Calculated properties

When the removal of one surface atom as InCl3(g) on HCl-adsorbed a-InGaZnO$_4$ (7.7 HCl/nm², initially bare surface) (1.16 nm² cell) is calculated with HSE06//r2SCAN+rVV10 (remark: not checked against measurements; a rebuilt layer, which a real surface needn't reach; an upper bound; one patch of a glass that a learned potential made), the ΔE$_{rem}$ (minimum over sites found, any ligands supplied by the surface) is 1.90 eV.

When the removal of one surface atom as W(g) on W(110) + 1.2 O/nm² (adsorbed on the bare surface) (0.85 nm² cell) is calculated with r2SCAN+rVV10 (remark: not checked against measurements; an upper bound), the ΔE$_{rem}$ (minimum over sites found, any ligands supplied by the surface) is 9.70 eV.

When the removal of one surface atom as Mo(g) on Mo(100) + 2.5 Cl/nm² (adsorbed on the bare surface) (0.79 nm² cell) is calculated with rev-vdW-DF2//r2SCAN+rVV10 (remark: not checked against measurements; an upper bound; r2SCAN+rVV10's magnetism here may be an artefact), the ΔE$_{rem}$ (minimum over sites found, any ligands supplied by the surface) is 7.12 eV.

We ran r2SCAN+rVV10 on the removal of one surface atom as GeCl4(g) on Si$_{0.5}$Ge$_{0.5}$(100)(2×1) with one H per dimer atom, after H-to-Cl exchange of 4.9 H/nm² (1.23 nm² cell) (remark: not checked against measurements; an upper bound; one random arrangement of the alloy) and found that its ΔE$_{rem}$ (minimum over sites found, any ligands supplied by the surface) is 7.11 eV.